First-principles data

When VMo2 (space group C2/m) is calculated with r2SCAN (remark: without LO-TO splitting), the highest Γ-point phonon frequency is 283 cm⁻¹.